DFT results

| Formula | Symmetry | Case | Method | Remark | E$_{seg}$ at the site nearest the fault plane, negative for binding [eV] |
|---|---|---|---|---|---|
| Cu | Fm-3m | Cl on Cu's site at the top of the slip by 1/6[11-2] on (111) | RPBE on r2SCAN geometries | not checked against measurements | -0.185 |